Calculated properties

Formula; Symmetry; System; Functional; Remark; Result
Cr1 Ir4; -; thin (110)-oriented layer, slab thickness ca. 8 Å, Miller indices {210} referred to the underlying cubic lattice; LDA; -; "DOS near EF (about ±0.2 eV) 1.442 states/eV per atom; spin polarisation near the Fermi level 4.80 %; maximum atom-resolved spin moment 0.334 μ_B"
Nb1 Te3; #63; two-dimensional crystal, 1 layer thick; r²SCAN+D3(BJ); -; DOS near EF (about ±0.2 eV) 0.446 states/eV per atom
MgRh2Si; Fm-3m; (110) surface, 10.5 Å film; LDA; doubtful; DOS near EF (about ±0.2 eV) 0.371 states/eV per atom
Te6 V2 Zr1; #12; two-dimensional crystal, 2L; r2SCAN; doubtful: the cells may differ in a second way, such as a distortion that only some of them made, so their differences needn't come from the stated change; "DOS near EF (about ±0.2 eV) 0.502 states/eV per atom; spin polarisation near the Fermi level 59.37 %; maximum atom-resolved spin moment 1.777 μ_B"
Cu2 P1 Se4(101) slab; #121; 9.7 Å thick film; MS-B86bl; -; DOS near EF (about ±0.2 eV) 0.785 states/eV per atom
B2 Ni1 Rh3(100) slab; #12; 16.4 Å thick film; PBEsol; -; DOS near EF (about ±0.2 eV) 0.805 states/eV per atom
Ag2 Ba4 N1(010) slab; #11; 7.7 Å thick film; PBEsol; doubtful: the cells may differ in a second way, such as a distortion that only some of them made, so their differences needn't come from the stated change; DOS near EF (about ±0.2 eV) 0.738 states/eV per atom
Au2 Ga4 Sr3(010) slab; #12; 6.7 Å thick film; HSEsol; -; DOS near EF (about ±0.2 eV) 0.465 states/eV per atom
Co4 Ir3(010) slab; #2; 10.4 Å thick film; r2SCAN; -; "DOS near EF (about ±0.2 eV) 1.143 states/eV per atom; spin polarisation near the Fermi level -22.76 %; maximum atom-resolved spin moment 2.041 μ_B"
Co6 Cu1(001) slab; #12; 22.0 Å thick film; r2SCAN; -; "DOS near EF (about ±0.2 eV) 0.738 states/eV per atom; spin polarisation near the Fermi level -63.51 %; maximum atom-resolved spin moment 2.061 μ_B"
Pt1 Ta2; #139; -; r2SCAN; -; "DOS near EF (about ±0.2 eV) 0.931 states/eV per atom; mean Fermi velocity ⟨vF⟩ 4.035 10⁵ m/s"
Cd1 Sb2(0001) slab; #164; 21.9 Å thick film; PBEsol; -; DOS near EF (about ±0.2 eV) 0.590 states/eV per atom
MnFe2Ni; P3m1; (11-20) surface, 6.1 Å film; r²SCAN+rVV10; -; "DOS near EF (about ±0.2 eV) 0.740 states/eV per atom; spin polarisation near the Fermi level -60.26 %; maximum atom-resolved spin moment 4.200 μ_B"
Mo3 Ti2(11-20) slab; #166; 13.2 Å thick film; BEEF-vdW; -; DOS near EF (about ±0.2 eV) 1.034 states/eV per atom
Hf4TiC5; -; (100) film, about 7 Å thick ({310} on the underlying cubic axes); PBEsol; -; DOS near EF (about ±0.2 eV) 0.125 states/eV per atom
Al3 Ge2 Mg3 Pd1(10-10) slab; #189; 17.5 Å thick film; PBEsol; -; DOS near EF (about ±0.2 eV) 0.307 states/eV per atom